## an SnS-type monolayer of Pb2SSe (Pb and S above, Pb and Se below), uniform polarization reversal at fixed lattice
r2SCAN results
remark: not checked against measurements
ferroelectric switching barrier: 4.00 meV per 4-atom cell

## an SnS-type monolayer of PbSnS2 (Sn and S above, Pb and S below), uniform polarization reversal at fixed lattice
r2SCAN+rVV10 results
remark: not checked against measurements
ferroelectric switching barrier: 23.63 meV per 4-atom cell